First-principles data

Calculations on Rb3Na3Cd6AsP5 (P31m) with HSE yield a CBM effective mass of 0.09 m_0.
With GGA-PBEsol, we obtain for CsGeTaS5 (P-1) (+3.6% biaxial strain in the (001) plane) a CBM effective mass of 0.55 m_0.
With r2SCAN+SOC, we obtain for Ag2TiN2 (P-3m1) a DOS near E_F (about ±0.2 eV) of 0.238 states/eV per atom.
Calculations on Sr2MgBi2 (Cmc2_1) with GGA-PBEsol yield a direction-averaged hole mass m_h (harmonic mean) of 0.148 m_0.